- diamond (C), As_C–Be_C, in the q = -1 charge state: DFT (r2SCAN) (remark: such values missed their lab check; one k-point can split like atoms by about 0.3 eV) average change in carbon 1s binding energy from its perfect-crystal value for 3 atoms 1.9 Å from the defect center (initial-state approximation) -3.17 eV, average change in carbon 1s binding energy from its perfect-crystal value for 3 atoms 2.3 Å from the defect center (initial-state approximation) -1.19 eV, average change in carbon 1s binding energy from its perfect-crystal value for 5 atoms 2.6 Å from the defect center (initial-state approximation) -0.96 eV, average change in carbon 1s binding energy from its perfect-crystal value for 3 atoms 3.0 Å from the defect center (initial-state approximation) -1.02 eV
- 4H-SiC, Sc_Si–H_i, 4H phase, q = -2, Si lattice site with 4 Si–C distances of 1.88–1.89 Å: DFT (r2SCAN) (remark: such values missed their lab check) initial-state C 1s core-level shift ΔE_B with respect to the perfect crystal for the atom at 2.0 Å from the defect centre -1.79 eV, average change in carbon 1s binding energy from its perfect-crystal value for 2 atoms 2.1 Å from the defect center (initial-state approximation) -1.87 eV, average change in carbon 1s binding energy from its perfect-crystal value for 3 atoms 2.9 Å from the defect center (initial-state approximation) -0.90 eV, initial-state C 1s core-level shift ΔE_B with respect to the perfect crystal for the atom at 3.1 Å from the defect centre -1.75 eV, initial-state C 1s core-level shift ΔE_B with respect to the perfect crystal for the atom at 3.5 Å from the defect centre -0.51 eV, initial-state C 1s core-level shift ΔE_B with respect to the perfect crystal for the atom at 4.2 Å from the defect centre -0.90 eV